Calculated properties

| Formula | Space group | Method | Transverse speed of sound in a polycrystal [km/s] | Elastic Debye temperature [K] |
|---|---|---|---|---|
| MgK2ZnH2F4 | I4/mmm | PBEsol | 3.001 | 419.8 |
| MgP2 | Pna2_1, No. 33 | PBEsol | 3.203 | 376.6 |